Crystal  Symmetry  Method  Result
C₁₀H₁₇NO₃S  P-1, No. 2  r2SCAN+rVV10  2p orbital population per C atom (occupied states) 3.0; mean energy of the filled carbon 2p states measured from the valence band edge -4.06 eV; 1s orbital population per H atom (occupied states) 0.7; mean energy of the filled hydrogen 1s states measured from the valence band edge -5.03 eV; 2p orbital population per O atom (occupied states) 4.9; mean energy of the filled oxygen 2p states measured from the valence band edge -2.60 eV
GdCoIn₅  P4/mmm, No. 123  r2SCAN meta-GGA  5s orbital population per In atom (occupied states) 1.1; occupied In 5s band center relative to the Fermi level -5.80 eV; 5p orbital population per In atom (occupied states) 2.0; occupied In 5p band center relative to the Fermi level -3.33 eV
C₆H₅ClN₄  P2₁/c, No. 14  r2SCAN+rVV10  2p orbital population per C atom (occupied states) 2.6; mean energy of the filled carbon 2p states measured from the valence band edge -4.73 eV; 1s orbital population per H atom (occupied states) 0.7; mean energy of the filled hydrogen 1s states measured from the valence band edge -4.90 eV; 2p orbital population per N atom (occupied states) 3.5; mean energy of the filled nitrogen 2p states measured from the valence band edge -3.90 eV
BaCuSb  I4₁md, No. 109  r2SCAN+rVV10  5p orbital population per Ba atom (occupied states) 6.0; mean energy of the filled barium 5p states measured from the valence band edge -13.46 eV; 3d orbital population per Cu atom (occupied states) 9.8; mean energy of the filled copper 3d states measured from the valence band edge -2.64 eV; 5s orbital population per Sb atom (occupied states) 1.7; mean energy of the filled antimony 5s states measured from the valence band edge -8.96 eV
Ba₂CuNpS₅  Cmc2₁, No. 36  r2SCAN+rVV10  5p orbital population per Ba atom (occupied states) 6.0; mean energy of the filled barium 5p states measured from the valence band edge -12.23 eV; 3d orbital population per Cu atom (occupied states) 9.6; mean energy of the filled copper 3d states measured from the valence band edge -2.06 eV; 6d orbital population per Np atom (occupied states) 2.5; 5f orbital population per Np atom (occupied states) 3.9
Sr₂In₅Sn₄  C2/m, No. 12  r2SCAN meta-GGA  5s orbital population per In atom (occupied states) 1.3; occupied In 5s band center relative to the Fermi level -5.02 eV; 5p orbital population per In atom (occupied states) 1.9; occupied In 5p band center relative to the Fermi level -3.29 eV; 5s orbital population per Sn atom (occupied states) 1.5; occupied Sn 5s band center relative to the Fermi level -6.97 eV
TaNbGaB  P-3m1  r2SCAN meta-GGA  4p orbital population per Ga atom (occupied states) 2.1; occupied Ga 4p band center relative to the Fermi level -2.68 eV; 2p orbital population per B atom (occupied states) 2.5; occupied B 2p band center relative to the Fermi level -3.12 eV
Ba2LaGaTe5  P-1  r2SCAN+rVV10  5p orbital population per Ba atom (occupied states) 6.0; mean energy of the filled barium 5p states measured from the valence band edge -13.14 eV; 5d orbital population per La atom (occupied states) 1.8; 4f orbital population per La atom (occupied states) 0.2; mean energy of the filled lanthanum 4f states measured from the valence band edge -1.02 eV; 4s orbital population per Ga atom (occupied states) 1.1
Ta₂Rh₃Ir₃  Pmmm, No. 47  r2SCAN meta-GGA  5d orbital population per Ta atom (occupied states) 3.8; occupied Ta 5d band center relative to the Fermi level -3.64 eV; 4d orbital population per Rh atom (occupied states) 8.2; occupied Rh 4d band center relative to the Fermi level -3.22 eV; 5d orbital population per Ir atom (occupied states) 7.9; occupied Ir 5d band center relative to the Fermi level -3.50 eV
Hf₃Zr₃MnTe₂  P-62m, No. 189  r2SCAN meta-GGA  5d orbital population per Hf atom (occupied states) 3.2; occupied Hf 5d band center relative to the Fermi level -1.87 eV; 4d orbital population per Zr atom (occupied states) 3.3; occupied Zr 4d band center relative to the Fermi level -2.05 eV; 3d orbital population per Mn atom (occupied states) 5.8; occupied Mn 3d band center relative to the Fermi level -2.35 eV
BaMg₂Si  P4/nmm, No. 129  r2SCAN meta-GGA  5p orbital population per Ba atom (occupied states) 6.0; occupied Ba 5p band center relative to the Fermi level -14.03 eV; 3p orbital population per Si atom (occupied states) 4.4; occupied Si 3p band center relative to the Fermi level -2.04 eV
LaAsSe  Cmce, No. 64  r2SCAN+rVV10  4p orbital population per Se atom (occupied states) 4.6; occupied Se 4p band center relative to the Fermi level -2.28 eV
Pb6Sb2O13  Imm2  r2SCAN meta-GGA  6s orbital population per Pb atom (occupied states) 1.5; mean energy of the filled lead 6s states measured from the valence band edge -5.80 eV; 6p orbital population per Pb atom (occupied states) 0.9; mean energy of the filled lead 6p states measured from the valence band edge -3.06 eV; 5s orbital population per Sb atom (occupied states) 0.7; mean energy of the filled antimony 5s states measured from the valence band edge -8.04 eV
Fr₂HgI₄  P2₁/m, No. 11  r2SCAN+rVV10  5d orbital population per Hg atom (occupied states) 10; mean energy of the filled mercury 5d states measured from the valence band edge -6.12 eV; 5p orbital population per I atom (occupied states) 5.6; mean energy of the filled iodine 5p states measured from the valence band edge -1.22 eV
Sr₃Al₂SnSi  Imm2, No. 44  r2SCAN meta-GGA  3p orbital population per Al atom (occupied states) 2.6; occupied Al 3p band center relative to the Fermi level -2.55 eV; 5s orbital population per Sn atom (occupied states) 1.5; occupied Sn 5s band center relative to the Fermi level -7.51 eV; 5p orbital population per Sn atom (occupied states) 3.8; occupied Sn 5p band center relative to the Fermi level -2.02 eV
Ti6C4P  Cmcm  r2SCAN meta-GGA  3d orbital population per Ti atom (occupied states) 2.8; occupied Ti 3d band center relative to the Fermi level -2.83 eV; 2p orbital population per C atom (occupied states) 3.4; occupied C 2p band center relative to the Fermi level -3.36 eV; 3p orbital population per P atom (occupied states) 3.9; occupied P 3p band center relative to the Fermi level -4.16 eV
CaAu₂GeSe₄  I222, No. 23  r2SCAN+rVV10  5d orbital population per Au atom (occupied states) 9.6; mean energy of the filled gold 5d states measured from the valence band edge -3.22 eV; 4s orbital population per Ge atom (occupied states) 1.3; mean energy of the filled germanium 4s states measured from the valence band edge -9.92 eV; 4p orbital population per Ge atom (occupied states) 2.3; 4p orbital population per Se atom (occupied states) 4.6
RhGa2Al6  P-62m  r2SCAN meta-GGA  3p orbital population per Al atom (occupied states) 1.9; occupied Al 3p band center relative to the Fermi level -4.35 eV
Ti3CrIr2  Cmmm  r2SCAN meta-GGA  3d orbital population per Ti atom (occupied states) 2.8; occupied Ti 3d band center relative to the Fermi level -2.57 eV; 3d orbital population per Cr atom (occupied states) 5.3; occupied Cr 3d band center relative to the Fermi level -1.35 eV; 5d orbital population per Ir atom (occupied states) 7.9; occupied Ir 5d band center relative to the Fermi level -3.96 eV
Ca₂CuZn₄Ga₃  P-4m2, No. 115  r2SCAN meta-GGA  3d orbital population per Cu atom (occupied states) 9.8; occupied Cu 3d band center relative to the Fermi level -2.94 eV; 3d orbital population per Zn atom (occupied states) 10; occupied Zn 3d band center relative to the Fermi level -7.49 eV; 4s orbital population per Ga atom (occupied states) 1.6; occupied Ga 4s band center relative to the Fermi level -6.43 eV
MgAg3Al2  P63/mmc  r2SCAN meta-GGA  4d orbital population per Ag atom (occupied states) 9.8; occupied Ag 4d band center relative to the Fermi level -5.91 eV; 3p orbital population per Al atom (occupied states) 2.7; occupied Al 3p band center relative to the Fermi level -3.61 eV
CrRh₄CuGa₂  P4/mmm, No. 123  r2SCAN meta-GGA  4s orbital population per Ga atom (occupied states) 1.2; occupied Ga 4s band center relative to the Fermi level -7.29 eV; 4p orbital population per Ga atom (occupied states) 2.2; occupied Ga 4p band center relative to the Fermi level -3.97 eV
SrPbF₄  P4/mmm, No. 123  r2SCAN meta-GGA  6s orbital population per Pb atom (occupied states) 1.9; mean energy of the filled lead 6s states measured from the valence band edge -4.30 eV; 6p orbital population per Pb atom (occupied states) 0.7; mean energy of the filled lead 6p states measured from the valence band edge -3.28 eV; 2p orbital population per F atom (occupied states) 5.7; mean energy of the filled fluorine 2p states measured from the valence band edge -2.48 eV
Ba₂Pd₄AuSb₃  P-4m2, No. 115  r2SCAN meta-GGA  5p orbital population per Ba atom (occupied states) 6.0; occupied Ba 5p band center relative to the Fermi level -13.38 eV; 4d orbital population per Pd atom (occupied states) 9.4; occupied Pd 4d band center relative to the Fermi level -2.96 eV; 5d orbital population per Au atom (occupied states) 9.8; occupied Au 5d band center relative to the Fermi level -4.08 eV